DFT results

Within r2SCAN+rVV10, the (001) surface of IrK2Br6 in C2/m (thickness t = 17.8 Å) is found to have a magnetic moment of 0.11 μB per atom.
Within DFT (r2SCAN), a neutral Ti vacancy (VTi) (site 1 of 2) in TiZrHfN3 in P2/m (calculated in a cell of 24 atoms) is found to have a density of states within about 0.4 eV of the Fermi level of 0.301 states/eV per atom.
Within hybrid DFT (HSE06), a neutral S vacancy (VS) (site 4 of 6) in HgCd4MgS6 in Cm (calculated in a cell of 36 atoms) is found to have a theoretical widest gap near the Fermi level of 2.486 eV and a theoretical gap between filled and empty levels of 2.486 eV.
The (010) surface of Sr2InReO6 in P21/c (8.6 Å film) was studied in hybrid DFT (HSE06), where its largest spin moment on one atom equals 1.085 μB.
Within DFT (r2SCAN), CaLi4Sb2 in R-3m is found to have a lattice constant a of 4.666 Å and a lattice constant c of 24.37 Å.
Within hybrid DFT (HSE06), a neutral N vacancy (VN) (site 5 of 8) in Ga2In3Sc3N8 in Cm (calculated in a cell of 48 atoms) is found to have a theoretical widest gap near the Fermi level of 1.527 eV and a theoretical gap between filled and empty levels of 0.000 eV.
A neutral interstitial Xe atom (Xe_i) in La8Si5As in I-4 (pure-element reservoirs, 28-atom supercell) was studied in DFT (r2SCAN), where its formation energy equals 4.02 eV.
The (101) surface of CrSi in P4/nmm (thickness t = 10.3 Å) was studied in PET-OMat-S (machine-learned potential), where its surface energy equals 2.64 J/m².
Within DFT (r2SCAN), the (001) surface of Zn2AgPd8 in Immm (thickness t = 11.9 Å) is found to have a surface energy of 1.63 J/m².
Within DFT (PBEsol), a substitutional Bi impurity at the Ti site (BiTi) in TiSi2 in P3_212 (substituted fraction x = 1/9) is found to have a density of states within about 0.4 eV of the Fermi level of 0.416 states/eV per atom.
A neutral Pt interstitial in SrMg2PtGe in I4mm (25-atom cell) was studied in hybrid DFT (HSE06), where its density of states within about 0.4 eV of the Fermi level equals 0.361 states/eV per atom.
Within PET-MAD-S 1.6 (machine-learned potential), a neutral La vacancy (VLa) (5-fold site) in La3NPBi in P2_1/m (pure-element reservoirs, 24-atom supercell) is found to have a formation energy of 4.60 eV.
Within DFT (r2SCAN), a substitutional Pt impurity at the Pd site (PtPd) (site 1 of 3) in ZnPd8Mg2 in P4/mmm (substituted fraction x = 1/32) is found to have a density of states within about 0.4 eV of the Fermi level of 0.678 states/eV per atom.
A sheet of MoReS3Se in P2/m (4 layers) was studied in v2-sregTM, where its work function equals 4.38 eV.
Within r2SCAN+SOC, a substitutional Ag impurity at the Au site (AgAu) in CuAu I (substituted fraction x = 1/16) is found to have a substitution energy of 0.27 eV.
GaB4As4Sb in I-4 was studied in DFT (r2SCAN), where its hole mass (harmonic mean over directions) equals 0.251 m_e.